Calculated properties

Ca4LaAg3 in I4/mcm, #140 | r2SCAN | density: 4.33 g/cm³ | energy above competing phases: 14 meV/atom | cohesive energy: 2.84 eV/atom | states at Fermi level: 0.55 per eV per atom
ReAsTe in Pmn21, no spin | r2SCAN | energy of formation: -0.02 eV/atom